Relaxed structures from a DFT study of an ordered monolayer of the carboxylic acid C5H10O2 (R-COOH → RCOO* + H*, R = butyl, H* on a surface anion) on bare MgO(100)

They can include metastable forms, forms that only their symmetry keeps from distorting, and reference structures, such as a clean host or a free molecule. Many lattices were held, and may come from another functional. Learned potentials proposed many of the starting structures, and made any amorphous part.

A slab (10 C, 20 H, 15 Mg and 19 O atoms), relaxed in rev-vdW-DF2 with the first 10 atoms held:
64
Lattice="-8.8991 5.9328 0 -2.9664 -2.9664 0 0 0 30" pbc="T T F"
O -4.468 -1.491 1
O -1.502 -1.491 1
Mg -5.951 -0.007 1.04
Mg -2.985 -0.007 1.04
Mg -0.018 -0.007 1.04
O -7.435 1.476 1
O -4.468 1.476 1
Mg -8.917 2.96 1.04
Mg -5.951 2.96 1.04
O -7.435 4.442 1
Mg -4.46 -1.509 3.111
O -0.039 0.023 3.142
Mg -4.486 1.484 3.11
O -5.922 2.939 3.142
O -8.915 2.962 3.104
Mg -7.431 4.446 3.146
O -5.936 -0.035 3.206
O -3.014 0.009 3.206
Mg -7.444 1.495 3.154
Mg -10.382 4.433 3.155
O -7.453 1.533 5.195
Mg -8.912 2.966 5.205
O -10.345 4.424 5.198
O -7.428 4.45 5.236
Mg -2.893 -0.137 5.311
Mg -6.084 0.084 5.316
O -4.555 -1.493 5.36
O -4.469 1.389 5.362
Mg -6.039 3.068 5.47
Mg -8.811 5.837 5.477
H -4.484 -1.445 6.348
H -4.431 1.453 6.35
O -3.042 -0.288 7.33
O -6.223 -0.056 7.341
O -2.926 -2.536 7.481
O -5.507 3.017 7.466
C -2.805 -1.368 7.981
C -7.313 0.151 7.987
H -7.409 2.646 9.189
C -2.342 -1.242 9.415
H -10.134 4.656 9.371
C -7.213 0.507 9.452
H -8.941 1.816 9.53
H -2.41 0.912 9.567
H -6.148 0.518 9.733
C -7.87 1.849 9.801
H -2.662 -2.144 9.963
H -4.737 2.665 10.026
C -2.798 0.037 10.117
H -3.901 0.11 10.053
H -7.905 4.337 11.075
C -7.706 2.176 11.287
H -6.628 2.178 11.539
H -9.416 3.508 11.512
H -1.263 0.043 11.643
C -2.366 0.095 11.584
C -8.327 3.515 11.678
H -5.444 -0.704 11.817
H -8.156 1.366 11.892
H -2.739 -0.803 12.112
H -3.961 1.408 12.295
C -2.859 1.35 12.304
H -8.152 3.752 12.74
H -2.532 1.37 13.355

A slab (10 C, 20 H, 15 Mg and 19 O atoms), relaxed in rev-vdW-DF2 with the first 10 atoms held:
64
Lattice="-5.9328 2.9664 0 -2.9664 -5.9328 0 0 0 30" pbc="T T F"
O -4.468 -4.457 1
Mg -5.951 -2.973 1.04
Mg -2.985 -2.973 1.04
O -7.435 -1.491 1
O -4.468 -1.491 1
O -1.502 -1.491 1
Mg -5.951 -0.007 1.04
Mg -2.985 -0.007 1.04
Mg -0.018 -0.007 1.04
O -4.468 1.476 1
Mg -4.479 -4.458 3.107
O -3.005 -2.989 3.116
O -5.926 0.009 3.146
Mg -4.467 1.468 3.087
O -5.968 -3.009 3.189
Mg -7.43 -1.494 3.153
Mg -4.473 -1.473 3.155
Mg -1.481 -1.489 3.153
O -2.977 0.035 3.184
O -0.014 -0.017 3.175
Mg -2.925 -2.915 5.186
O -7.517 -1.496 5.186
O -4.429 -1.491 5.171
O -1.459 -1.511 5.191
O -4.499 -4.373 5.367
Mg -5.952 -2.803 5.411
Mg -2.982 -0.153 5.43
Mg -6.032 -0.08 5.449
Mg -0.02 -0.015 5.379
O -4.434 1.469 5.598
H -4.463 -4.495 6.351
H -4.438 1.467 6.588
O -5.761 -2.667 7.432
O -5.932 -0.406 7.444
O -0.379 0.103 7.4
O -2.622 -0.098 7.455
C -5.706 -1.528 8.013
C -1.467 -0.225 7.99
H -1.74 -1.854 9.291
H -3.765 -2.943 9.449
C -1.393 -0.807 9.384
H -5.233 1.654 9.4
C -5.355 -1.475 9.486
H -4.746 -0.568 9.632
H -5.313 -3.575 10.017
H -6.303 -1.296 10.031
H -2.152 -0.293 9.999
C -5.95 2.2 10.038
H -8.556 -2.689 10.074
C -4.648 -2.695 10.068
H -6.342 0.567 11.401
C -5.962 1.603 11.446
C -4.211 -2.434 11.512
H -3.542 -1.554 11.532
H -3.856 1.05 11.497
H -2.602 -3.902 11.603
H -5.096 -2.15 12.113
H -0.747 -0.807 12.077
C -4.584 1.616 12.103
H -4.168 -4.503 12.194
C -3.508 -3.621 12.165
H -7.169 -3.287 12.2
H -4.604 1.167 13.109
H -3.202 -3.395 13.199

A slab (10 C, 20 H, 15 Mg and 19 O atoms), relaxed in rev-vdW-DF2 with the first 10 atoms held:
64
Lattice="-8.8991 5.9328 0 -2.9664 -2.9664 0 0 0 30" pbc="T T F"
O -4.468 -1.491 1
O -1.502 -1.491 1
Mg -5.951 -0.007 1.04
Mg -2.985 -0.007 1.04
Mg -0.018 -0.007 1.04
O -7.435 1.476 1
O -4.468 1.476 1
Mg -8.917 2.96 1.04
Mg -5.951 2.96 1.04
O -7.435 4.442 1
Mg -4.483 -1.475 3.11
O -5.919 -0.025 3.138
Mg -7.43 1.472 3.146
O -8.949 2.978 3.144
O -5.951 2.96 3.104
Mg -10.39 4.43 3.113
O -2.964 -0.029 3.21
O -0.042 0.017 3.209
Mg -4.477 1.497 3.158
Mg -7.427 4.424 3.151
O -7.432 1.477 5.236
O -4.482 1.541 5.201
Mg -5.951 2.962 5.203
O -7.422 4.383 5.189
Mg -3.099 0.102 5.316
Mg -8.808 5.818 5.327
O -4.447 -1.551 5.378
O -1.525 -1.428 5.373
Mg -8.833 2.851 5.448
Mg -6.034 0.109 5.503
H -4.421 -1.491 6.367
H -1.556 -1.513 6.362
O -3.226 0.012 7.331
O -9.365 2.844 7.442
O -11.613 2.942 7.356
O -5.475 0.083 7.505
C -10.516 2.631 7.949
C -4.302 0.208 7.998
H -7.951 3.848 8.959
C -7.662 4.87 9.267
C -4.159 0.611 9.451
H -8.503 1.636 9.515
H -4.165 1.72 9.46
H -2.005 0.472 9.551
H -8.54 5.265 9.806
H -2.841 -1.013 9.995
H -5.061 0.287 9.997
C -2.879 0.088 10.107
C -9.384 1.854 10.147
H -9.207 2.843 10.603
H -6.686 2.778 10.77
C -6.527 3.761 11.245
H -7.355 0.521 11.579
C -2.773 0.455 11.587
H -2.802 1.556 11.697
H -0.602 0.314 11.754
H -7.43 3.954 11.854
H -3.662 0.075 12.126
H -1.458 -1.192 12.154
C -1.504 -0.093 12.24
C -8.272 0.721 12.16
H -8.117 1.665 12.706
H -5.411 2.88 12.902
H -1.451 0.163 13.31

A slab (5 C, 10 H, 9 Mg and 11 O atoms), relaxed in rev-vdW-DF2 with the first 6 atoms held:
35
Lattice="-5.9328 2.9664 0 -2.9664 -2.9664 0 0 0 30" pbc="T T F"
O -4.468 -1.491 1
O -1.502 -1.491 1
Mg -5.951 -0.007 1.04
Mg -2.985 -0.007 1.04
Mg -0.018 -0.007 1.04
O -4.468 1.476 1
O -2.961 -0.028 3.146
Mg -7.42 1.467 3.09
Mg -4.47 -1.485 3.155
O -5.97 0.004 3.151
O -0.02 0.002 3.177
Mg -4.482 1.484 3.162
O -4.447 -1.501 5.241
Mg -3.049 0.064 5.224
O -4.49 1.467 5.203
Mg -2.976 -2.954 5.373
O -1.532 -1.4 5.399
Mg -5.879 -0.09 5.416
H -7.349 1.373 6.369
O -8.653 0.004 7.423
O -6.403 -0.016 7.414
C -7.529 -0.28 7.965
H -4.072 0.027 8.671
H -2.649 1.005 9.1
C -4.547 2.032 9.326
C -3.687 0.768 9.396
H -5.584 1.806 9.616
H -7.118 -0.194 10.046
H -3.301 -1.865 10.156
H -1.855 -0.955 10.643
C -3.711 0.164 10.8
C -2.916 -1.133 10.883
H -4.761 -0.024 11.095
H -3.318 0.901 11.525
H -2.965 -1.588 11.886

A slab (5 C, 10 H, 9 Mg and 11 O atoms), relaxed in rev-vdW-DF2 with the first 6 atoms held:
35
Lattice="-5.9328 2.9664 0 -2.9664 -2.9664 0 0 0 30" pbc="T T F"
O -4.468 -1.491 1
O -1.502 -1.491 1
Mg -5.951 -0.007 1.04
Mg -2.985 -0.007 1.04
Mg -0.018 -0.007 1.04
O -4.468 1.476 1
O -2.961 -0.028 3.145
Mg -7.419 1.468 3.094
Mg -4.469 -1.486 3.153
O -5.968 0.004 3.15
O -0.019 0.002 3.177
Mg -4.481 1.485 3.159
O -4.447 -1.501 5.24
Mg -3.049 0.064 5.225
O -4.49 1.468 5.199
Mg -2.978 -2.952 5.372
O -1.533 -1.399 5.39
Mg -5.876 -0.089 5.401
H -7.329 1.361 6.356
O -8.657 -0.005 7.428
O -6.408 0.008 7.39
C -7.524 -0.291 7.945
H -3.339 0.248 8.791
H -5.351 -1.312 9.279
C -4.521 1.991 9.295
H -5.464 1.439 9.422
C -3.306 1.092 9.51
H -7.487 -0.173 10.059
H -1.866 -1.065 10.42
C -3.239 0.54 10.934
H -4.134 -0.08 11.131
H -1.073 0.36 11.114
C -1.972 -0.275 11.182
H -3.289 1.381 11.652
H -1.976 -0.755 12.173

A slab (5 C, 10 H, 9 Mg and 11 O atoms), relaxed in rev-vdW-DF2 with the first 6 atoms held:
35
Lattice="-5.9328 2.9664 0 -2.9664 -2.9664 0 0 0 30" pbc="T T F"
O -4.468 -1.491 1
O -1.502 -1.491 1
Mg -5.951 -0.007 1.04
Mg -2.985 -0.007 1.04
Mg -0.018 -0.007 1.04
O -4.468 1.476 1
O -3.008 0.015 3.145
Mg -4.482 1.488 3.089
O -5.931 2.948 3.15
Mg -4.461 -1.497 3.155
O -5.948 -0.015 3.178
Mg -7.42 1.47 3.164
O -4.486 -1.477 5.241
O -1.479 -1.477 5.205
Mg -2.917 -0.076 5.22
Mg -3.054 -2.888 5.443
Mg -5.959 -0.019 5.357
O -4.439 1.391 5.394
H -4.514 1.568 6.369
O -6.218 -0.027 7.392
O -8.468 0.023 7.458
C -7.321 0.234 7.987
H -5.62 -1.619 9.299
C -7.247 0.799 9.388
H -6.514 1.621 9.351
H -2.295 -1.742 9.651
H -4.718 -0.251 9.929
C -5.511 -0.975 10.19
C -6.821 -0.228 10.459
H -4.666 2.002 10.607
H -4.141 -2.361 11.186
C -5.08 -1.82 11.389
H -6.733 0.319 11.417
H -2.881 0.396 11.644
H -4.92 -1.193 12.283

A slab (10 C, 20 H, 21 Mg and 25 O atoms), relaxed in rev-vdW-DF2 with the first 14 atoms held:
76
Lattice="-8.8991 2.9664 0 -2.9664 -5.9328 0 0 0 30" pbc="T T F"
O -4.468 -4.457 1
Mg -8.917 -2.973 1.04
Mg -5.951 -2.973 1.04
Mg -2.985 -2.973 1.04
O -10.401 -1.491 1
O -7.435 -1.491 1
O -4.468 -1.491 1
O -1.502 -1.491 1
Mg -8.917 -0.007 1.04
Mg -5.951 -0.007 1.04
Mg -2.985 -0.007 1.04
Mg -0.018 -0.007 1.04
O -7.435 1.476 1
O -4.468 1.476 1
Mg -4.495 -4.447 3.131
O -2.98 -2.975 3.116
Mg -10.404 -1.498 3.124
Mg -1.516 -1.488 3.128
O -8.902 -0.006 3.144
Mg -7.418 1.468 3.105
Mg -4.46 1.473 3.143
O -8.905 2.938 3.124
O -8.922 -2.994 3.191
O -5.967 -2.968 3.163
Mg -7.42 -1.495 3.17
Mg -4.464 -1.473 3.163
O -5.951 0.016 3.196
O -2.995 0.002 3.152
Mg -3.071 -5.883 5.176
O -4.46 -4.447 5.179
Mg -2.985 -2.982 5.218
O -10.44 -1.504 5.236
O -1.472 -1.525 5.231
Mg -8.993 -0.054 5.224
O -7.449 -1.482 5.268
O -4.422 -1.495 5.262
O -7.552 1.46 5.328
O -4.54 1.464 5.327
Mg -5.849 -2.924 5.358
Mg -8.915 -2.839 5.373
Mg -5.942 -0.141 5.446
Mg -2.906 -0.097 5.421
H -7.231 -4.304 6.281
H -7.301 1.673 6.276
O -6.121 -3.503 7.365
O -9.333 -3.406 7.397
O -2.639 0.243 7.473
O -5.994 0.31 7.473
H -2.787 -4.342 7.638
H -3.451 -2.68 7.81
C -5.482 -4.495 7.884
C -6.035 1.446 8.032
H -0.986 -1.949 8.075
H -9.28 -0.684 8.091
C -3.195 -3.609 8.361
C -9.699 0.132 8.708
C -4.487 -4.177 8.983
C -2.099 -3.29 9.38
H -4.26 -5.096 9.548
H -8.932 0.401 9.454
C -5.696 1.574 9.498
H -7.88 -3.58 9.57
H -4.405 -0.152 9.592
H -4.922 -3.427 9.665
H -10.803 -1.221 9.996
H -6.582 2.003 10.005
H -2.462 -2.506 10.068
H -6.068 -0.474 10.072
C -5.255 0.27 10.158
C -4.869 0.452 11.625
H -4.048 1.19 11.699
H -3.563 -1.288 11.774
H -5.249 -1.607 12.235
H -5.72 0.887 12.181
C -4.44 -0.859 12.285
H -4.177 -0.718 13.344

A slab (10 C, 20 H, 21 Mg and 25 O atoms), relaxed in rev-vdW-DF2 with the first 14 atoms held:
76
Lattice="-8.8991 2.9664 0 -2.9664 -5.9328 0 0 0 30" pbc="T T F"
O -4.468 -4.457 1
Mg -8.917 -2.973 1.04
Mg -5.951 -2.973 1.04
Mg -2.985 -2.973 1.04
O -10.401 -1.491 1
O -7.435 -1.491 1
O -4.468 -1.491 1
O -1.502 -1.491 1
Mg -8.917 -0.007 1.04
Mg -5.951 -0.007 1.04
Mg -2.985 -0.007 1.04
Mg -0.018 -0.007 1.04
O -7.435 1.476 1
O -4.468 1.476 1
Mg -4.469 -4.45 3.148
O -8.901 -2.998 3.147
O -3.004 -2.933 3.148
Mg -10.381 -1.508 3.133
Mg -4.473 -1.475 3.074
Mg -1.5 -1.486 3.138
O -8.922 -0.017 3.119
O -0.023 0 3.107
Mg -7.426 1.478 3.143
Mg -4.476 1.476 3.141
O -5.938 -2.961 3.198
Mg -7.446 -1.509 3.183
O -5.923 -0.026 3.202
O -3.016 -0.011 3.194
O -4.398 -4.433 5.183
Mg -2.914 -3.033 5.239
O -10.403 -1.479 5.242
O -1.492 -1.516 5.246
Mg -8.934 -0.002 5.23
O -7.501 1.492 5.192
Mg -8.9 2.952 5.2
O -7.455 -1.509 5.263
O -4.452 1.45 5.312
Mg -5.951 -2.969 5.383
Mg -6.142 0.024 5.392
Mg -2.8 0.001 5.415
Mg -9.008 -2.91 5.474
O -4.419 -1.469 5.583
H -4.456 1.373 6.298
H -4.533 -1.435 6.566
O -5.754 -3.286 7.403
O -5.873 0.328 7.387
O -8.993 -3.354 7.489
O -2.75 0.392 7.459
H -2.635 -4.424 7.688
C -5.359 -4.394 7.901
H -3.209 -2.766 8.039
C -5.945 1.431 8.036
H -9.095 -0.813 8.212
H -9.702 0.87 8.418
C -3.016 -3.761 8.489
C -9.519 -0.092 8.932
C -4.347 -4.318 9.03
H -4.198 -5.319 9.465
C -1.916 -3.604 9.539
C -5.887 1.365 9.551
H -6.261 -0.755 9.721
H -4.555 -0.324 9.7
H -8.754 0.079 9.707
H -4.732 -3.64 9.811
H -8.128 -3.801 9.88
H -6.869 1.706 9.931
H -10.618 -1.616 10.014
C -5.537 -0.014 10.104
H -2.274 -2.929 10.339
C -5.505 -0.052 11.63
H -5.912 -2.185 11.83
H -4.181 -1.775 11.809
H -6.485 0.273 12.027
H -4.766 0.681 12.005
C -5.169 -1.442 12.169
H -5.15 -1.464 13.269

A slab (10 C, 20 H, 21 Mg and 25 O atoms), relaxed in rev-vdW-DF2 with the first 14 atoms held:
76
Lattice="-8.8991 2.9664 0 -2.9664 -5.9328 0 0 0 30" pbc="T T F"
O -4.468 -4.457 1
Mg -8.917 -2.973 1.04
Mg -5.951 -2.973 1.04
Mg -2.985 -2.973 1.04
O -10.401 -1.491 1
O -7.435 -1.491 1
O -4.468 -1.491 1
O -1.502 -1.491 1
Mg -8.917 -0.007 1.04
Mg -5.951 -0.007 1.04
Mg -2.985 -0.007 1.04
Mg -0.018 -0.007 1.04
O -7.435 1.476 1
O -4.468 1.476 1
Mg -4.465 -4.469 3.134
O -5.976 -2.967 3.137
O -2.985 -2.971 3.107
Mg -4.446 -1.472 3.145
Mg -1.503 -1.479 3.139
O -8.896 -0.011 3.138
O -3.002 0.012 3.149
Mg -7.431 1.483 3.123
Mg -4.467 1.47 3.106
O -8.902 2.938 3.149
O -8.914 -3.005 3.206
Mg -10.419 -1.513 3.152
Mg -7.44 -1.492 3.157
O -5.947 0.021 3.207
O -4.484 -4.395 5.167
Mg -2.987 -2.976 5.218
Mg -5.867 -2.932 5.195
O -1.497 -1.545 5.193
Mg -9.011 -0.04 5.202
O -10.428 -1.486 5.256
O -7.434 -1.485 5.258
O -4.441 -1.488 5.263
Mg -3.081 -5.868 5.419
O -7.404 -4.445 5.397
Mg -8.933 -2.831 5.448
Mg -5.934 -0.148 5.395
Mg -2.877 -0.09 5.413
O -7.517 1.492 5.366
H -7.307 1.296 6.322
H -7.335 -4.462 6.381
O -0.486 0.07 7.432
O -6.23 0.429 7.411
O -2.731 0.361 7.433
O -8.806 -3.29 7.492
H -2.482 -3.6 7.821
C -1.568 0.471 7.967
C -5.94 1.505 8.061
H -9.457 0.797 8.625
C -2.422 -3.289 8.882
H -3.028 -2.369 8.984
H -9.234 -0.93 9.029
C -9.856 -0.039 9.222
C -4.444 -4.801 9.338
H -5.123 -3.928 9.336
H -4.347 -0.249 9.416
C -5.718 1.404 9.551
C -3.023 -4.405 9.743
H -11.272 -2.328 9.676
H -7.979 -3.73 9.839
H -6.008 -0.725 9.787
C -5.234 0.03 10.013
H -6.683 1.661 10.033
H -1.91 0.42 10.067
H -9.74 0.229 10.288
H -3.024 -4.085 10.801
H -3.416 -1.605 11.393
C -4.889 -0.002 11.501
H -5.067 -2.165 11.739
H -4.145 0.786 11.721
C -4.341 -1.359 11.942
H -5.787 0.251 12.096
H -4.109 -1.378 13.018
